First-principles data

TaVS$_{5}$ (#38) by DFT (PBEsol) => D$_{calc}$ 4.089 g/cc, nearest-neighbor distance averaged over all atoms 2.285 Å, unit cell dimension a 4.553 Å, unit cell dimension b 4.641 Å, cell parameter along the c axis 15.07 Å, average of the 6 shortest interatomic distances from the V site 2.324 Å
Pt$_{2}$Pd$_{2}$GeSi$_{3}$ (#6), -4.5% biaxial strain parallel to (001), zero out-of-plane strain by DFT-LDA => calculated band gap 0.0 eV
NbTi$_{3}$Si$_{4}$ (#47) by DFT (PBE) => E$_{f}$ -0.5 eV atom⁻¹
YScO3 (Pnma), +4.5% biaxial strain in the (001) plane by DFT (PBE) => average electron effective mass 1.27 m_e
VAg3 (Pm-3m) by r2SCAN meta-GGA (remark: doubtful: it includes the strain energy of another functional's geometry) => E$_{f}$ 0.3 eV atom⁻¹
Sn$_{4}$S$_{5}$Se$_{3}$ (#8), -1.6% isotropic strain within the (001) plane by SevenNet-0 (machine-learned potential) => energy relative to the unstrained structure 2.841 meV per atom, mean in-plane normal stress in the tension-positive convention -1.142 GPa
3R beta-CuCNS by PBE+D3 => average electron effective mass 1.39 m_e
WTi$_{3}$Te$_{8}$ (#44) by rev-vdW-DF2 => E$_{f}$ -0.4 eV atom⁻¹
PbRuO$_{4}$ (#65), pressure: 12 GPa by DFT-LDA => magnetic moment 0.0 Bohr magnetons per atom
InTe-I, shear strain of +2.25% between the [001] and [100] directions by DFT (PBE) => energy relative to the unstrained structure 0.610 meV per atom, shear stress component 0.259 GPa
Ga$_{2}$InN$_{3}$ (#139) by DFT (PBE) => D$_{calc}$ 7.483 g/cc, nearest-neighbor distance averaged over all atoms 2.102 Å, unit cell dimension a 3.151 Å, cell parameter along the c axis 13.24 Å, average of the 6 shortest interatomic distances from the Ga site 2.205 Å
ScIrSi$_{3}$ (#107) by MACE-MPA-0 (machine-learned potential) => bulk modulus 136 GPa